DFT results

Calculations on the process e⁻ + Ti(OH)4 → Ti(OH)3 + OH⁻ (dissociative attachment, gas phase) with PBE0-D3(BJ)//ωB97X-D3(BJ) (remark: not checked against measurements) yield an E_th (thermochemical, 0 K) of 2.81 eV.

Calculations on gaseous Ta(O)Me⁺ (doublet, cation of: methyloxotantalum) with ωB97X-D3(BJ) yield a R_Ta–O of 1.667 Å, a R_Ta–C of 2.080 Å and a θ_C-Ta-O of 100 °.

Calculations on the Σ43 (335)[1-10] symmetric tilt grain boundary in rock-salt TiN with r²SCAN + Landauer transport (remark: this method missed its lab check on pure metals' clean boundaries; may not be converged) yield a specific resistance (resistance × area) of 1.22 fΩ m², a R̄ of 61.3 % and a Landauer conductance divided by cross-sectional area of 0.5040 ×10¹⁵ S/m².

Calculations on the formation of [Ru(C4H4NO2)(H2O)5]²⁺ from [Ru(H2O)6]³⁺ and C4H4NO2⁻ in aqueous solution with release of H2O (ligand, in any protonation state: succinimidate) with r²SCAN-D4/SMD//B3LYP-D4 with 12 explicit outer waters (remark: the same calculation in ωB97M-V/SMD missed its lab check; the method's mean absolute error on like measurements is 1.9 log units; a structure keeps a stray imaginary mode) yield a log10 of the stability constant at 25 °C of 15.3.

With HSE, we obtain for tetragonal P42/nmc HfO2 with Sc and Nb substituting 6.25% and 6.25% of the cations, respectively (fully relaxed, single Hf28Sc2Nb2O64 SQS) (remark: not checked against measurements; the tetragonal cell is distorted, and is tetragonal only on average) a shortest axis of the pseudocubic unit cell of 5.064 Å, an intermediate pseudocubic lattice constant of 5.093 Å and a longest pseudocubic lattice parameter of 5.238 Å.

Calculations on the reaction SiH2Cl* → SiH* + HCl(g) (elimination from an adsorbed fragment; the group's Cl leaves with one of its own H atoms) at the two atoms of one dimer (Ge-SiH2Cl and Ge-H) on otherwise H-covered Si(001)-2×1 (2.36 nm² cell) with r²SCAN+rVV10 yield a TS distance between the Cl and H atoms that become bonded of 1.48 Å, a TS bond length of the Si–Cl bond that is cleaved of 2.74 Å, a TS bond length of the Si–H bond that is cleaved of 1.74 Å and a lower limit of the transition-state imaginary frequency of 328 1/cm.

Calculations on O_i in wurtzite cadmium selenide [P63mc, no. 186] (chemical potentials referenced to the elemental phases) with r²SCAN+rVV10 with HSE06 band edges (remark: a lower state may be missing; not checked against measurements) yield a midgap formation energy of 0.12 eV and a favored charge state for the Fermi level at the gap center of 0.00 e.

With RPBE//r²SCAN+rVV10, we obtain for the etch step *RuOCl2 + *Cl → RuOCl3(g) (the Ru is an adatom, and takes Cl from the terrace) on Ru(0001) with 1.0×10¹⁴ Cl/cm² on its terrace (1.01 nm² slab cell) (remark: not checked against measurements; the open-shell product is less sure) a reaction energy with the separated products as the final state of 3.96 eV and a negative of the adsorption energy of the gaseous product in its most stable adsorbed form found of 3.53 eV.

With TASK on r²SCAN geometries, we obtain for crystalline silicon (Fd-3m) with 3.9×10²⁰ cm⁻³ of nitrogen impurities occupying 0.781% of the lattice sites (non-SOC calculation, ordered array of charge-neutral dopants, undoped r2SCAN cell parameters, dopant point group 3m) (remark: not checked against measurements; another form is close in energy, and other methods may prefer it) a doping-induced valence band edge shift (aligned at the host cores) of -0.013 eV, a spectral weight retained by the valence band edge of 94 %, a N contribution to the valence band maximum of 1.0 % and a minority-minus-majority spin splitting of the valence band maximum (VBM) of -0.011 eV.

Calculations on a single Cl atom on β-phase Si3N4(10-10) with surface densities of 4.5 nm⁻² NH2 and 4.5 nm⁻² NH (areal density of adsorbates: 0.76 nm⁻²) with RPBE-D3//r²SCAN+rVV10 (remark: not checked against measurements) yield a binding energy to the surface (negative if bound) of -1.82 eV and an adsorption energy relative to ½ Cl2 of -0.53 eV.

With transition-state theory on ωB97M-V//PBE0-D3(BJ), we obtain for the gas-phase reaction Ga(OtBu)3 + H2S → Ga(OtBu)2(SH) + tBuOH (remark: not checked against measurements; the reactants first form a complex; the barrier from the reactants' complex may be much higher) a log10 of the pseudo-first-order rate constant in s⁻¹ at 100 Pa of co-reactant and 200 °C of 4.0, a log10 of the pseudo-first-order rate constant in s⁻¹ at 100 Pa of co-reactant and 300 °C of 3.7 and a log10 of the pseudo-first-order rate constant in s⁻¹ at 100 Pa of co-reactant and 400 °C of 3.5.

With RPBE, we obtain for atomic fluorine on the bare Cu(111) surface (areal density of adsorbates: 1.14 nm⁻²) (remark: the same calculation in r2SCAN+rVV10 missed its lab check) a binding energy to the surface (negative if bound) of -3.63 eV and an adsorption energy relative to ½ F2 of -2.65 eV.